[HSE06 hybrid DFT] TaRu3Al2 in Cmmm: theoretical band gap = 0.0 eV
[optB88-vdW] Cu4Ag4Ge in I4/mmm (remark: doubtful: it includes the strain energy of another functional's geometry): formation energy = 0.1 eV/atom